Computed values

Calculations on a Ga atom (bonded to 4 O; 3.81 Å from the defect) at interstitial H (charge -1; as H on metal; nearest metals Ga at 1.6 Å, Ga at 3.3 Å, Zn at 3.5 Å, Zn at 3.5 Å and Ga at 3.6 Å) in a-InGaZnO4 at a low density of 4.75 g/cm³ with r²SCAN (remark: not checked against measurements; a learned potential made the glass; usually not the lowest form at this charge; includes a lasting rearrangement of the glass; without the cell's charged background, about 0.2 eV higher per unit of positive charge; with the core hole its sign may differ) yield an initial-state Ga 1s binding-energy shift (relative to its element's mean in the defect-free film) of -0.55 eV and an initial-state Ga 1s binding-energy shift (relative to the same atom without the defect) of -0.21 eV. With r²SCAN, we obtain for a Ga atom (bonded to 5 O; 3.72 Å from the defect) at interstitial H (charge -1; as H on metal; nearest metals Ga at 1.6 Å, Ga at 2.1 Å, Ga at 2.8 Å, Ga at 2.8 Å and Ga at 3.5 Å) in amorphous Ga2O3 (a-Ga2O3) (remark: not checked against measurements; a learned potential made the glass; usually not the lowest form at this charge; without the cell's charged background, about 0.2 eV higher per unit of positive charge; with the core hole its sign may differ) an initial-state Ga 1s binding-energy shift (relative to its element's mean in the defect-free film) of -0.05 eV and an initial-state Ga 1s binding-energy shift (relative to the same atom without the defect) of -0.11 eV.